DFT results

## a-SiO<sub>2</sub> after densification, one CO molecule
transition-state theory on rev-vdW-DF2 on r²SCAN+rVV10 geometries results
remark: not checked against measurements; the glass is a bond-switching model; uncertain by an order of magnitude or more; a real film may be far more permeable
log10 permeability in mol/(m s Pa) at 25 °C (dilute-gas limit, median of 5 cells): -50.6
log10 permeability in mol/(m s Pa) at 200 °C (dilute-gas limit, median of 5 cells): -37.8
log10 permeability in mol/(m s Pa) at 400 °C (dilute-gas limit, median of 5 cells): -31.3
log10 permeability in mol/(m s Pa) at 900 °C (dilute-gas limit, median of 5 cells): -24.5